silicon monoselenide (Cmc21) was studied in HSE, where its calculated minimum direct band gap equals 1.06 eV. CdSbP (C2) was studied in HSE06+D3, where its calculated minimum direct band gap equals 1.52 eV, its calculated energy gap including spin-orbit interaction equals 0.68 eV, its crystal density equals 5.88 g/cm^3 and its energy relative to competing phases equals 73 meV per atom. Within r²SCAN, TiHf2O6 (P21/c) is found to have a calculated minimum direct band gap of 3.60 eV. When AgBiTe2 (rocksalt (B1), Fm-3m) is measured, the band gap is 0.3 eV. Within HSE, silver bismuth telluride (R-3m) is found to have a calculated minimum direct band gap of 1.38 eV. Within HSE, Sc4Ba3O9 (R-3m) is found to have a calculated minimum direct band gap of 5.24 eV and a calculated energy gap including spin-orbit interaction of 4.95 eV. Within HSE, ZrMoO4 (I41/amd) is found to have a calculated minimum direct band gap of 3.27 eV. GaBiO3 (R3c) was studied in HSE, where its calculated minimum direct band gap equals 4.46 eV and its calculated energy gap including spin-orbit interaction equals 3.84 eV. Ca4BiBr5 (Cmmm) was studied in HSE, where its calculated minimum direct band gap equals 2.39 eV and its calculated energy gap including spin-orbit interaction equals 1.95 eV.